* diamond cubic Si, complex of a boron substitutional and an interstitial chromium atom (B_Si–Cr_i), charge +1, spin 2, about Cs symmetry, nucleus: Si with 1 B at 2.19 Å, 3 Si at 2.38 to 2.45 Å and 1 Cr at 2.61 Å, 2.61 Å from the atom with the most spin: DFT-HSE06 (remark: the isotropic part lacks core polarization) ²⁹Si HFC A_xx (principal value of smallest magnitude) -1.81 MHz, middle principal silicon-29 HFC value by magnitude 3.25 MHz, largest-magnitude principal value of the ²⁹Si hyperfine tensor 5.15 MHz
* perovskite (SrTiO3)_4 cell with 1 H inserted interstitially and In occupying 1 of the Ti positions, lowest arrangement found, stress-free, space group P1, pseudocubic axes a ≤ b ≤ c, single domain at 0 K and fixed strain: DFT-PBEsol (remark: the same calculation in r2SCAN+rVV10 missed its lab check; the cell is polar, so this may be a frozen ferroelectric's response; omits the quantum motion that keeps real SrTiO3 non-polar) dielectric constant along b between fields of ±1 MV/cm 117, polarisation response to a 1 MV/cm field along b, in the less polarisable sense 9.02 μC/cm², energy-storage density W at E = 1 MV/cm (E ∥ b, stiffer polarity) 3.27 J/cm³, electric-field-induced polarisation under 1 MV/cm in the more polarisable sense of the b axis 11.60 μC/cm², volumetric capacitive energy density at 1 MV cm⁻¹ along b, for the field sign giving the larger induced polarization 3.76 J/cm³
* pseudomorphic Mo on Al(111): DFT-PBEsol (remark: the same calculation in r2SCAN+rVV10 missed its lab check on wetting) wetting energy per atom for monolayer 1 (relative to unstrained bulk metal, negative if wetting is favorable) 1.03 eV, layer-resolved formation energy per atom, ML 2, relative to unstrained bulk metal 0.09 eV, layer-resolved formation energy per atom, ML 3, relative to unstrained bulk metal 0.35 eV, difference in surface energy between the 1 ML-covered and clean substrate, film atoms referenced to the bulk metal 2.35 J/m2, E_b per atom at 1 ML vs. free atoms (positive = bound) 6.09 eV, energy per atom to bury the first monolayer beneath the top substrate layer -1.09 eV
* amorphous Al2O3 with 7.2 OH/nm², inhibitor layer of acetylacetone (enol) (bound by Hacac + OH* → C5H7O2* + H2O), 1.11 nm² cell: rev-vdW-DF2//r²SCAN+rVV10 (remark: r2SCAN+rVV10 missed its lab check on layers' densities and losses; one patch of a glass that a learned potential made; the slab has a lower form) saturation coverage θ_sat (filled until no sites remain or further molecules gain over 0.8 eV less than the first) 3.6 molecules per nm²
* Al3 Lu1 in Pm-3m, interstitial oxygen atom (O_i): r²SCAN + defect scattering theory (remark: not checked against measurements) Δρ_0/c in the dilute limit 14.2 μΩ cm per at.%
* parallel bilayer of H-MoTe2 midway between AbA BcB and AbA CaC stacking, at -1% biaxial strain, sites lettered from the bottom, anions in capitals: HSE06-D3(BJ) on r²SCAN+rVV10 geometries (remark: not checked against measurements; sensitive to the layer spacing, which this method didn't relax) energy difference ΔE with respect to the AbA BcB stacking order 39.81 meV per unit cell
* ferroelectric LiNbO3 in R3c, In on Li's site: DFT-HSE06 full width at half maximum of the emission band at room temperature for hole capture at charge +1 0.53 eV
* (10-10)-oriented 180° domain wall in MgS with the wurtzite structure, the zigzag inversion boundary IDB*, at -3% biaxial strain across the polar axis: r²SCAN+rVV10 (remark: not checked against measurements) domain wall energy density 115.1 mJ/m², domain-wall motion barrier per unit wall area 271.5 mJ/m², activationless field for motion of the whole domain wall at 0 K 27 MV/cm, ΔP across the domain wall 123.0 μC/cm²
* one Ca atom on free-standing monolayer 1H-WS2 with a vacancy of one W and three of its S neighbours (cut from the upper face): rev-vdW-DF2 on r²SCAN+rVV10 geometries (remark: not checked against measurements; leaving the opening costs more) E_b(top→bottom) through the sheet, referenced to the landing site 1.18 eV, ΔE‡ for upward passage through the sheet, relative to the landing site on the lower face 1.03 eV
* hydroxylated hexagonal La2O3(0001), with 10.0 OH per nm², etch step *La + *OH + HBr(g) → *La-Br + H2O(g) (HBr turning OH into H2O), 1.20 nm² cell: r²SCAN+rVV10 (remark: the saddle covers only a later part of the step; the saddle may be that of another motion; the surface has many forms, and lower ones may exist; the surface is metastable, as it has a lower form) Bader charge of the reacting O at the TS -1.24 e, Bader charge of the reacting Br at the TS -0.78 e, Bader charge of the reacting H at the TS 0.58 e
* N impurity replacing O at the 180° DW on (010) in the polar o-phase (Pca2_1) of HfO2, with the tetragonal pattern reversed and the polar layers in register, which is locally Pbca, charge -1, defect at (0.25, 0.75, 0.25) of the non-polar parent's cell, 3-fold O site, one defect per 53 Å² of wall, wall moving with oxygen staying in its cation tetrahedron: HSE06 on r²SCAN+rVV10 geometries (remark: not checked against measurements; uncorrected for its images' field, which can attract the wall) domain-wall step barrier through the defect, easier direction 1.755 eV, harder-direction activation barrier for a domain-wall step across the defect 1.812 eV, maximum cumulative energy rise as the domain wall passes the defect, easier direction 2.121 eV, overall barrier to wall passage through the defect, higher-barrier direction 2.174 eV
* molecular O2 at an interstitial site in a-InGaZnO4 generated with a cooling rate of 3 K/ps, at a site beside a void where it rests at charge 0 as a triplet O2 molecule, with O bonded to no metal, and O bonded to no metal: DD-PBE0 (remark: a learned potential made the glass; not checked against measurements, and a related check on crystals missed; one site in one model) (0/2−) CTL below the CBM 0.88 eV, (0/−) CTL below the CBM 1.00 eV, (−/2−) CTL below the CBM 0.75 eV
* normal Hf-O bond near the interface of a-HfO2 on a-InGa3Zn2O8, 3.0 Å into the amorphous HfO2 from interface 1, total charge 0, reaction: Hf-O + H2 → Hf-H + H-O: DFT-HSE06 (remark: one path at one site in one model; the reactants have a lower arrangement; not checked against measurements) initial-state energy relative to the isolated neutral site and gas-phase H2 1.32 eV
* diffusion of the Rh vacancy in bulk RhAl: RPBE (remark: the same calculation in r2SCAN missed its lab check) E_m 3.20 eV
* a-SiC:H (42 at.% H, Si40C44H60), reaction Si-C + H2 → Si-H + H-C of one molecule with one Si-C bond, at one 2.1 Å bond picked for a low product, with the attacked Si bonded to 4 C, and the leaving C to 4 Si at angles of 98°, 109° and 128° to the bond: rev-vdW-DF2 on r²SCAN+rVV10 geometries (remark: not checked against measurements; the glass is a bond-switching model) initial-state energy (molecule next to the bond) referenced to the free gas and the bare glass 0.94 eV
* the reaction Ru(acac)2(CO)2(g) + 6 Al(CH3CH(CH2)CH3)3(g) → RuAl6(s) + 2 CH3CCC(CH3)O(g) + 7 CH3CH(CH3)CH3(g) + 11 CH3C(CH2)CH3(g) + 2 CO(g) + H2(g) + 2 H2O(g), acac: acetylacetonate: rev-vdW-DF2 (remark: this method missed its lab check, putting depositions too far uphill) electronic energy change of the reaction, ΔE 6.46 eV, reaction free energy at 200 °C with each gas at 1 bar -8.14 eV, reaction free energy at 300 °C with each gas at 1 bar -10.95 eV, reaction free energy at 400 °C with each gas at 1 bar -13.72 eV
* freestanding (010)-oriented nonpolar Pbcn ZrO2 thin film with a thickness of 5 cation layers, indexed on a 5.0 × 5.6 × 5.2 Å cell, bare: LDA on r²SCAN+rVV10 geometries (remark: not checked against measurements; the Pbcn crystal isn't quite a minimum; it may have no barrier to the lower form; only metastable) surface energy σ (mean of both faces) 2.64 J/m2, ΔE_tot w.r.t. the bulk P21/c phase 1055.6 meV per cation, absolute vacuum-level difference between the two surfaces 0.03 eV
* single gas-phase pair of neutral S and Ta atoms, lowest electronic state found, classical scattering by the repulsive part of the potential, S striking Ta at rest, by laboratory energy: scalar-relativistic r²SCAN (remark: not checked against measurements) S_n(E = 118 eV) 121 eV Å², S_n(E = 353 eV) 226 eV Å², S_n(E = 1177 eV) 396 eV Å², S_n(E = 3532 eV) 612 eV Å²
* decomposition of surface-bound BCl3 to surface-bound BCl2 and Cl on Mo(321) with 23.4 coadsorbed B atoms per nm², 1.11 nm² cell: r²SCAN+rVV10//rev-vdW-DF2 (remark: the same calculation in rev-vdW-DF2 missed its lab check on clean surfaces' barriers; the layer has a lower arrangement that the search missed; the saddle has no imaginary mode on a rigid slab; the surface itself rearranges; counts from the reactant's rearranged layer) energy of the activated complex relative to the reactant in the gas phase -0.99 eV
* isolated P adatom on an unsupported hBN monolayer: DFT-HSE06 (remark: lacks dispersion, which matters here; not checked against measurements) formation energy when neutral (from black P) 3.33 eV
* single Mg atom on freestanding 1T-HfS2 monolayer with one S vacancy in the top S layer, at the transition state for passing through: r²SCAN+rVV10 atom height above the monolayer mid-plane 0.65 Å, QTAIM charge of Mg 1.65 e, shortest Mg-S distance 2.32 Å, shortest Mg-Hf distance 2.94 Å, energy cost of deforming the sheet 4.04 eV
* reaction MoO2(NH2)(g) + e⁻ → MoO2⁺(g) + NH2(g) + 2e⁻: CCSD(T)//ωB97X-D3(BJ) (remark: not checked against measurements; some of this molecule's thresholds have a large triples correction) thermodynamic threshold energy at 0 K 12.72 eV
* aqueous Si–Ge hydrolysis (cluster: Si(GeH3)(OH)2-GeH3, model for: SiGe, reagent: H2O, assisting species: NH3), 3 further explicit waters, etchant at 1 mol/L, associative path: r²SCAN-D4/SMD//B3LYP-D4 (remark: this method missed its lab check; the change with temperature is unreliable; ωB97M-V's barriers for Ge and SiGe are far above those from measured etch rates) log10 k (Eyring, per bond, k in s⁻¹, 80 °C, 1 M etchant) 3.6
* Cl-for-O substitution in amorphous Ga-Zn oxide with 2 Ga to every 1 Zn, at an O site originally bonded to Ga at 1.82 Å, Ga at 1.84 Å, Zn at 1.95 Å, Fermi level at the conduction band minimum, against ½Cl2 and ½O2: DD-PBE0 (remark: a learned potential made the glass; not checked against measurements; one site in one model; includes a lasting rearrangement of the glass) formation energy in charge state +1 3.51 eV, formation energy in charge state -1 3.29 eV